Calculated properties

Ga3AlP4 in Amm2, ε_biax = +1% in the (001) plane
functional: DFT-PBE
mean atomic volume: 21.1 A^3/atom

Mn6PbGe in P-6m2
functional: SevenNet-0 (machine-learned potential)
Hill shear modulus: 32.03 GPa
isotropic Young's modulus in the Voigt–Reuss–Hill (VRH) scheme: 89.32 GPa
C11: 208.6 GPa
C12: 139.3 GPa
C13: 103.7 GPa
C33: 176.5 GPa

InGaN2 in P3m1
functional: PET-OMat-S (machine-learned potential)
mean atomic volume: 13.9 A^3/atom

Ga3Al2PAs4 in R3m
functional: MACE-MPA-0+D3(BJ) (machine-learned potential)
C44: 32.97 GPa

LaYC2I2 in Cm, ε_biax = +2.4% in the (001) plane
functional: vdW-DF-cx
mean atomic volume: 26.6 A^3/atom

LiCaAlAs2 in Pmmm
functional: PBE+D4
enthalpy of formation: -0.20 eV/atom

GeTiO4 in Pmn21
functional: GLLB-SC
harmonic mean of the directional hole effective masses: 1.843 m_0

MoSSe in P-6m2, +0.5% [0001] uniaxial strain
functional: SevenNet-l3i5+D3(BJ) (machine-learned potential)
E(ε) − E(0): 0.080 meV/atom
uniaxial stress (+ tensile, − compressive): 0.264 GPa

cesium aluminate in Fd-3m
functional: LAK
Hill shear modulus: 55.55 GPa
isotropic Young's modulus in the Voigt–Reuss–Hill (VRH) scheme: 141.7 GPa
C11: 142.7 GPa
C12: 86.53 GPa
C44: 87.51 GPa

GeSiO4 in P-421m, ε_biax = -2.4% in the (100) plane
functional: DFT-PBEsol
harmonic mean of the directional hole effective masses: 1.478 m_0
half-trace of the in-plane stress tensor (compression negative): -11.47 GPa

W4MoN5 in P-6m2, +1% biaxial strain in the (0001) plane
functional: DFT-PBEsol
strain perpendicular to the (0001) plane: -0.733 %

CsCl-type CaPd in Pm-3m
functional: DFT-PBEsol
remark: doubtful
⟨v_F⟩: 6.385 10⁵ m/s

Ge3Si3N8 in R3
functional: GLLB-SC
theoretical electronic band gap: 4.83 eV

KRbAu2 in Fm-3m
functional: PET-OMAD-S (machine-learned potential)
enthalpy of formation: -0.09 eV/atom

Al4TeSeS2 in P3m1, +0.75% [1-100] uniaxial strain
functional: HSE06+D3(BJ)
theoretical electronic band gap: 0.97 eV

nickel
functional: DFT (r2SCAN)
bulk modulus: 220 GPa
measured: bulk modulus 186 GPa (fcc)

BaSrHf2O6 in R3m
functional: DFT-PBE
remark: doubtful
mean atomic volume: 14.5 A^3/atom

indium suboxide in Pn-3m, under 2 GPa pressure
functional: DFT (LDA)
unit-cell parameter a: 4.915 Å
theoretical density: 6.873 g cm⁻³
average nearest-neighbor distance ⟨d_NN⟩: 2.128 Å
measured: In2O (phase not stated) at ambient pressure: density 6.99 g/cm³

PbSnSSe in Pmm2
functional: DFT-PBE
enthalpy of formation: -0.48 eV/atom

Ru2Cu3Al3 in P-6m2
functional: MACE-MPA-0 (machine-learned potential)
mean atomic volume: 14.6 A^3/atom

AuSn2 in Fm-3m
functional: DFT-PBEsol
theoretical density: 9.702 g cm⁻³
average nearest-neighbor distance ⟨d_NN⟩: 2.890 Å
unit-cell parameter a: 6.675 Å
average nearest-neighbor distance at the 4-coordinate Sn site: 2.890 Å
measured: AuSn2 (ε, orthorhombic, Pbca): density 10.07 g/cm³

Ge3Si in R3m
functional: DFT (r2SCAN)
enthalpy of formation: 0.01 eV/atom

Ge2S2TeSe, two-dimensional crystal, ε_biax = -0.8% in plane
functional: DFT (LDA)
remark: doubtful
work function: 4.99 eV

Mg3ZnTe4 in P-43m, ε_biax = +1% in the (111) plane
functional: WC
theoretical direct gap E_g,dir: 1.578 eV

rutile SnO2 in P42/mnm, +2% biaxial strain in the (110) plane, other dimensions held
functional: DFT (r2SCAN)
average nearest-neighbor distance ⟨d_NN⟩: 2.083 Å
shortest center-to-vertex distance in the Sn coordination polyhedron: 2.068 Å
longest Sn–X distance (X = first-shell neighbor): 2.107 Å

TiMo3N4 in P-6m2
functional: PET-MAD-S 1.6 (machine-learned potential)
remark: without LO-TO splitting
ω_max(Γ): 618 1/cm

Nb5C2N3 in R-3m, ε_biax = +1% in the (10-10) plane
functional: PET-OMAD-S (machine-learned potential)
mean atomic volume: 10.9 A^3/atom

Nb5CN4 in R-3m, at 3 GPa
functional: DFT (LDA)
average DOS within approximately ±0.2 eV of the Fermi level: 0.422 states/eV per atom

Sn2SO, sheet, +1% biaxial strain in its plane
functional: DFT-PBEsol
remark: doubtful
electron affinity (EA): 3.65 eV

W2SSe3 in P-6m2
functional: PET-MAD-S 1.6+D3(BJ) (machine-learned potential)
mean atomic volume: 20.0 A^3/atom

NaScHf2O6 in I-42m
functional: MACE-MPA-0+D3(BJ) (machine-learned potential)
enthalpy of formation: -3.35 eV/atom

GdFe6Ag2Sn4 in P6/mmm
functional: PBE+U
unit-cell parameter a: 5.282 Å
lattice constant c: 9.230 Å